Computed values

(10-11) Ni9W4 surface (space group R-3m), 11.8 Å thick
functional: GGA-PBEsol
work function: 4.81 eV

Mn7O12Y (space group Im-3), Pb substituting for Mn (4-fold site), substituted fraction x = 1/14
functional: GGA-PBEsol
remark: not the ground state
mean dopant–neighbour distance over the 4 closest atoms: 2.376 Å
volume change per atom: 4.067 %